Calculated properties

Within r2SCAN+D3(BJ)-ATM, C20H8O2 (space group No. 14) is found to have an atomic volume of 9.6 Å3/atom.
Within PBEsol, RbAlBiH (space group No. 156) is found to have a second-order elastic constant C13 of 11.53 GPa, a second-order elastic constant C33 of 27.13 GPa, a second-order elastic constant C44 of 13.71 GPa, a Poisson's ratio from the Hill-averaged bulk and shear moduli of 0.242, a longitudinal sound velocity vl (polycrystalline) of 3.011 km s⁻¹ and a transverse acoustic velocity vT in polycrystalline form of 1.757 km s⁻¹.
Within LDA, PtCo3Al4 (space group P4/mmm) (+1.5% uniaxial strain along [110], other dimensions held) is found to have a DOS near EF (about ±0.2 eV) of 0.351 states/eV per atom, a strain energy of 3.019 meV atom⁻¹ and a uniaxial stress (tension positive) of 5.159 GPa.
Au3NbSe3Te (space group No. 160) was studied in HSE06, where its photon energy at which the absorption coefficient reaches 10 μm⁻¹ equals 2.382 eV, its reflectance (589 nm) equals 29.77 %, its n at 589 nm equals 3.399, its extinction coefficient at 589 nm equals 0.081, its n at 193 nm equals 1.581 and its extinction coefficient at 193 nm equals 1.245.
Within HSE12s+SOC, Ni2Cu2In5Bi (space group P3m1) is found to have a calculated E_gap of 0.00 eV.
MoP (space group No. 194) (under biaxial strain of +2% in the (0001) plane) was studied in r2SCAN, where its ε⊥ (normal to the (0001) plane) equals -1.234 %.
ZrNi2Cd3 (space group No. 191) (constrained to the ZrNi2Zn3 lattice) was studied in vdW-DF2, where its net magnetization equals 0.00 Bohr magnetons per atom.
Within HSE06, HgBi2O4 (space group No. 12) is found to have a calculated minimum direct band gap of 3.222 eV.
Within PBEsol, Au6Si2O7 (space group No. 12) (constrained to the Ag6Si2O7 lattice) is found to have a DOS near EF (about ±0.4 eV) of 0.174 states/eV per atom.
Cs3Rb2AuSbAs (space group No. 160) was studied in PBEsol, where its calculated E_gap equals 0.89 eV.
Within PBEsol, YSc4GaN6 (space group No. 10) is found to have an atomic volume of 11.5 Å3/atom.
Within r2SCAN, AgC5N6H3 (space group No. 14) (+2.4% uniaxial deformation along [001]) is found to have a calculated minimum direct band gap of 2.030 eV.
CaPt2Au4 (space group I4/mmm) (+2.4% uniaxial strain along [110]) was studied in r2SCAN, where its average transverse strain equals -0.708 %.
Within r2SCAN, Mn3CoNi4 (space group P4/mmm) (+1.5% biaxial strain in the (001) plane) is found to have a calculated E_gap of 0.00 eV.
Within PBEsol+DMFT, La2Ni4Al3Si (space group No. 115) (constrained to the La2Pd4Al3Si lattice) is found to have a highest long-lived on-site d-electron moment in the paramagnetic (PM) phase of 0.106 μ_B, a largest instantaneous d-shell magnetic moment of 0.995 μ_B and a quasiparticle mass renormalisation of 1.187.
ScB3N4 (space group No. 38) (Ima2-ordered) was studied in OFR2 (remark: doubtful: a label or description may not fit the structure that was computed), where its calculated E_gap equals 0.61 eV.
Within PBEsol, NbRuCoIr (space group No. 216) is found to have a calculated E_gap of 0.00 eV.
W3MoO12 (space group No. 107) was studied in EV93, where its photon energy at which the absorption coefficient reaches 10 μm⁻¹ equals 1.960 eV, its reflectance (589 nm) equals 25.32 %, its n at 589 nm equals 2.887, its n at 193 nm equals 1.524 and its extinction coefficient at 193 nm equals 0.948.
SnO (space group No. 29) (under uniaxial strain of +3% in the [100] direction, other dimensions fixed) was studied in rev-vdW-DF2, where its me* equals 0.58 m_0.
C6NH6Br3 (space group No. 11) (under biaxial strain of -3% in the (001) plane) was studied in r2SCAN+D3(BJ) (remark: doubtful), where its me* equals 2.68 m_0.
La2Ni4PdSi3 (space group P-4m2) was studied in r2SCAN, where its density equals 7.117 g/cm³, its average nearest-neighbour interatomic distance equals 2.518 angstrom, its unit-cell edge length a equals 4.099 angstrom, its lattice constant c equals 9.766 angstrom and its average distance from the Pd site to its 4 nearest neighbors equals 2.485 angstrom.
SbAs3S4Te2 (space group Cm) (on the lattice of SbGa3S4Te2) was studied in HSE06, where its calculated E_gap equals 1.04 eV.
Sc2O2Se (space group No. 71) was studied in PBEsol, where its atomic volume equals 16.3 Å3/atom.
Ba3SrAu2O (space group C2/m) was studied in r2SCAN, where its shortest Sr nearest-neighbour distance equals 2.492 angstrom and its maximum first-shell Sr–neighbour separation r_max equals 2.492 angstrom.
InGa3NSb3 (space group No. 156) was studied in SevenNet-0 (machine-learned potential), where its E_form equals 0.11 eV atom⁻¹.
Within LDA+U, La2CCl2 (space group No. 164) is found to have a lowest q = 0 optical phonon frequency ν_opt (minus sign if imaginary) of -150.8 cm⁻¹.
Within TM, ZrRuCoAl (space group No. 216) is found to have a calculated E_gap of 0.00 eV.
InCuGeS3 (space group No. 40) (constrained to the InCuSnS3 lattice) was studied in r2SCAN, where its average nearest-neighbour interatomic distance equals 2.384 angstrom and its average distance from the Ge site to its 6 nearest neighbors equals 2.887 angstrom.
Within SevenNet-l3i5 (machine-learned potential), titanite-type CaGe2O5 (space group No. 15) is found to have an E_form of -2.07 eV atom⁻¹.
Within PBEsol, MnZn2 (space group No. 31) is found to have a density of 7.807 g/cm³, an average nearest-neighbour interatomic distance of 2.590 angstrom, a unit-cell edge length a of 3.719 angstrom, a lattice parameter b of 5.366 angstrom, a lattice constant c of 7.917 angstrom and an average distance from the Zn site to its 12 nearest neighbors of 2.653 angstrom.
Within HSE06, Cu2HgZrS2Te2 (space group No. 5) (-2.25% uniaxial deformation along [001]) is found to have a maximum first-shell S–neighbour separation r_max of 2.644 angstrom and an average transverse strain of 0.931 %.
CH3N3O2Se (space group P-1) was studied in rVV10, where its Hill-averaged shear modulus GH equals 6.82 GPa, its polycrystalline Young's modulus (Hill) equals 17.96 GPa and its Poisson's ratio from the Hill-averaged bulk and shear moduli equals 0.317.